First-principles data

DFT (PBEsol) gives the (101̄0) facet of Zr₂CSe MAX phase a surface energy σ of 1.78 J/m^2.

DD-r²SCANH with spin-orbit coupling predicts that La3SbO7 (Cmcm) has a theoretical VBM–CBM gap of 5.76 eV.

r2SCAN meta-GGA predicts that a Va(Cu)⁰ center in Ba1 Cu1 S3 Sc1 (#63) has a net magnetic moment of the vacancy supercell relative to the pristine supercell of 0.00 μ_B.

DFT-LDA gives the (1 0 3) facet of Ge1 Zr2 (#140) a surface energy σ of 2.32 J/m^2.

r2SCAN meta-GGA predicts that Ca4 O19 Os6 (#197) has a theoretical direct band gap of 0.15 eV.

rev-vdW-DF2 gives ScIn2Te4 (R-3m) an average volume per atom of 34.2 A^3/atom.

r2SCAN meta-GGA predicts that Ag3V4O12 (P2/c) has a ⟨γ⟩_Wulff of 0.38 J/m^2, an equilibrium crystal shape (ECS) flatness of 1.19 and an elongation of the Wulff shape of 1.42.

r²SCANh gives Bi7ScGe6O24 (R3) a net spin moment of 0.00 μB/atom.